Calculated properties

Compound; System; Functional; Remark; Result
ZnTe (F-43m) with Cu on 6.25% of the Zn sites (1.1×10²¹ cm⁻³); periodic array of neutral dopants, at the undoped r2SCAN+rVV10 lattice, no spin-orbit coupling; HSE06 on r²SCAN geometries; not checked against measurements; "distance of E_F below the VB edge 0.223 eV; distance of the Fermi level below the bottom of the conduction band 2.389 eV"
Ta-doped 2H-MoTe2 (P63/mmc) with 4.17% of Mo sites substituted (5.4×10²⁰ cm⁻³); bulk layered host at its undoped r2SCAN+rVV10 lattice constants, regularly spaced neutral dopants, without spin-orbit effects; LAK on r²SCAN+rVV10 geometries; "not checked against measurements; the sampled k-points may miss some valleys"; penetration of the Fermi level into the valence band of the impurity-free host with as many holes in a uniform negative background 0.121 eV
cubic BN (F-43m) with Mg/(Mg+B) = 6.25% (5.3×10²¹ cm⁻³); non-SOC calculation, ordered array of neutral impurities, host at its undoped r2SCAN lattice constants; HSE06 on r²SCAN geometries; not checked against measurements; "rigid-band E_V − E_F of the undoped host at the same hole density 0.521 eV; density of states at the Fermi energy for a rigid-band model of the pristine host with equal hole density 1.6e+22 per eV per cm³"
BP:Ge (F-43m, [Ge] = 2.7×10²¹ cm⁻³, 6.25% of the P sublattice); non-SOC calculation, ordered array of neutral impurities, host at its undoped r2SCAN lattice constants; HSE06 on r²SCAN geometries; not checked against measurements; penetration of the Fermi level into the valence band of the impurity-free host with as many holes in a uniform negative background 0.577 eV
AlP:Cd (F-43m, [Cd] = 1.5×10²¹ cm⁻³, 6.25% of the Al sublattice); non-SOC calculation, ordered array of neutral impurities, host at its undoped r2SCAN lattice constants; r²SCAN; not checked against measurements; "rigid-band E_V − E_F of the undoped host at the same hole density 0.207 eV; density of states at the Fermi energy for a rigid-band model of the pristine host with equal hole density 1.1e+22 per eV per cm³"
AlSb:Ge (F-43m, N_Ge = 2.7×10²⁰ cm⁻³, 1.56% of Sb sites); periodic impurity array (q = 0), undoped r2SCAN+rVV10 latt. params., w/o SOC; LAK on r²SCAN geometries; not checked against measurements; penetration of the Fermi level into the valence band of the impurity-free host with as many holes in a uniform negative background 0.115 eV
GaSb:Mg (F-43m, N_Mg = 2.7×10²⁰ cm⁻³, 1.56% of Ga sites); periodic impurity array (q = 0), undoped r2SCAN+rVV10 latt. params., w/o SOC; TASK on r²SCAN geometries; not checked against measurements; "distance of E_F below the VB edge 0.170 eV; distance of the Fermi level below the bottom of the conduction band 1.072 eV"
GaP:Be (F-43m, N_Be = 7.7×10²⁰ cm⁻³, 3.12% of Ga sites); non-SOC calculation, ordered array of neutral impurities, host at its undoped r2SCAN lattice constants; r²SCAN; not checked against measurements; "distance of E_F below the VB edge 0.212 eV; distance of the Fermi level below the bottom of the conduction band 2.065 eV"
GaSb (F-43m) with Zn on 6.25% of the Ga sites (1.1×10²¹ cm⁻³); periodic array of neutral dopants, at the undoped r2SCAN+rVV10 lattice, no spin-orbit coupling; TASK on r²SCAN geometries; not checked against measurements; "rigid-band E_V − E_F of the undoped host at the same hole density 0.415 eV; density of states at the Fermi energy for a rigid-band model of the pristine host with equal hole density 4.5e+21 per eV per cm³"
InP:Ca (F-43m, N_Ca = 3.1×10²⁰ cm⁻³, 1.56% of In sites); periodic impurity array (q = 0), undoped r2SCAN+rVV10 latt. params., w/o SOC; TASK on r²SCAN geometries; not checked against measurements; "distance of E_F below the VB edge 0.102 eV; distance of the Fermi level below the bottom of the conduction band 1.932 eV"
ZnSe:N (F-43m, N_N = 6.9×10²⁰ cm⁻³, 3.12% of Se sites); non-SOC calculation, ordered array of neutral impurities, host at its undoped r2SCAN lattice constants; r²SCAN; not checked against measurements; "distance of E_F below the VB edge 0.132 eV; distance of the Fermi level below the bottom of the conduction band 1.841 eV"
Be-doped GaAlAs2 (P-4m2, 1.4×10²¹ cm⁻³, 12.5% of Al sites substituted); long-range-ordered alloy, regularly spaced neutral dopants, constrained to the pristine r2SCAN cell, no SO coupling; TASK on r²SCAN geometries; not checked against measurements; "distance of E_F below the VB edge 0.294 eV; distance of the Fermi level below the bottom of the conduction band 2.222 eV"